Computed values

r2SCAN with semicore states predicts that an O atom (bonded to 2 Ga and 1 Zn at 1.78 to 1.94 Å) in amorphous In-Ga-Zn-O (In:Ga:Zn = 1:2:1) (defect-free, melt-quenched sample 5) (remark: such values missed their lab check; a learned potential made the glass) has a quadrupole coupling C_Q of ¹⁷O of 4.63 MHz.
harmonic transition-state theory on optB88-vdW//rev-vdW-DF2 gives the reaction CH3CH2I* → C2H5* + I* on Rh(111) precovered with 5.0 I per nm² (1.01 nm² cell) (remark: the same calculation in rev-vdW-DF2 missed its lab check on clean surfaces' barriers; any barrier to entering the layer is left out) a log10 of the reaction probability per collision from the gas (300 °C, if the layer doesn't block it) of -4.0.
HSE predicts that an O vacancy with added N near the interface of monoclinic HfO₂(001) on amorphous SiO₂ (0.8 Å from interface 2 in m-HfO₂) (remark: one site in one model; this method missed its lab check) has an isotropic N-14 hyperfine coupling of the atom with the most spin (charge state 0) of 27.5 MHz.
HSE gives the H-Ca pair (Hᵢ–Ca_Hf) in baddeleyite-type hafnium dioxide (charge 0, spin 1/2, about C1 symmetry, nucleus: O with 1 H at 1.78 Å, 2 Hf at 2.02 to 2.07 Å and 1 Ca at 2.24 Å, 2.76 Å from the atom with the most spin) (remark: this charge is never the stable one) a net p spin on the atom (in its PAW sphere) of 0.016 electrons.
r²SCAN predicts that an O atom (bonded to 3 In and 1 Ga; 3.02 Å from the defect) at an O vacancy holding two H (charge +2; as one H on metal and a hydroxyl; the missing O was bonded to 3 In and 1 Zn; nearest metals In at 2.1 Å, In at 2.2 Å, Zn at 2.7 Å, In at 2.7 Å and Zn at 2.9 Å) in amorphous In-Ga-Zn-O (In:Ga:Zn = 3:1:1) (remark: not checked against measurements; a learned potential made the glass; without the cell's charged background, about 0.2 eV higher per unit of positive charge; with the core hole its sign may differ) has an initial-state O 1s binding-energy shift (relative to its element's mean in the defect-free film) of 0.37 eV and an initial-state O 1s binding-energy shift (relative to the same atom without the defect) of 0.05 eV.
r2SCAN with semicore states gives an In atom (bonded to 5 O at 2.00 to 2.36 Å) in amorphous oxide of In and Ga in the atomic ratio 1:2 (defect-free, melt-quenched sample 6) (remark: such values missed their lab check, which had only other elements; a learned potential made the glass) a quadrupole coupling C_Q of ¹¹⁵In of -320 MHz.
binary-encounter-Bethe (BEB) theory on G0W0 levels//ωB97X-D3(BJ) predicts that gaseous GaMe3(py) (name: trimethyl(pyridine)gallium) (remark: this method missed its lab check) has a peak total electron-impact ionization cross section of 26.8 Å².
DD-r2SCAN gives a Mg-for-Ge substitution (Mg_Ge) in quartz-type germanium oxide (spin magnetic moments of 1 and 0 μB in charge states -1 and -2, respectively) (remark: such values missed their lab check) an emission width at 0 K (electron capture at charge -1) of 0.59 eV.
TASK gives interstitial H near the interface of Si3N4 on GaN(1-100) (1.3 Å into the amorphous Si3N4 from interface 2, bonded to 1 N at charge +1, bonded to 1 Si at charge -1) (remark: one site in one model; shallow levels aren't counted; its depth differs with its charge) a stable charge across the gap of GaN of 1 e.
HSE06 band edges on the r2SCAN+rVV10 line-up gives a shorted capacitor of polar (Pca21) Hf0.5Zr0.5O2 (001) between Mo(110) electrodes (8 cation planes thick, ordered alloy, bcc Mo strained to fit the film, abrupt single-domain model, polarization counted from cubic fluorite, with V in place of all the outermost cations and 1/2 O added for each outermost cation at its top interface, polarized toward the top interface) (remark: this method missed its lab check; sensitive to spin) an electron barrier (interface that the polarization points away from) of 2.10 eV, an electron barrier (interface that the polarization points toward) of 2.73 eV, a hole barrier (interface that the polarization points away from) of 3.68 eV and a hole barrier (interface that the polarization points toward) of 3.05 eV.
DD-PBE0 on HSE06 geometries gives the H-Mg pair (Hᵢ–Mg_Zr) in monoclinic zirconium oxide in P2₁/c (charge 0, spin 1/2, about C1 symmetry, nucleus: Zr with 7 O at 2.05 to 2.31 Å, 2.12 Å from the atom with the most spin) (remark: this charge is never the stable one) a quadrupole coupling eQVzz/h of ⁹¹Zr of -21.9 MHz and a net spin on the atom (in its Voronoi cell) of -0.009 electrons.
rev-vdW-DF2 gives Mo(acac)3* ⟶ Mo(acac)2* + acac* over Mo(110) at a precoverage of 4.6 CH₃ nm⁻² (1.75 nm² cell, acac: acetylacetonate) a Mo-O distance in the transition state (breaking bond) of 2.88 Å, a magnitude of the transition state's imaginary frequency (rigid slab) of 127 cm-1, a net Bader charge on the adsorbate in the transition state of -2.75 e and a zero-point correction to the forward barrier of -0.05 eV.